DFT results

ScRh₂Ga in P4/mmm, No. 123 / r2SCAN meta-GGA / colour CIELAB (L*): 76 / colour CIELAB (a*): 3 / colour CIELAB (b*): -3 / colour CIELAB (C*): 4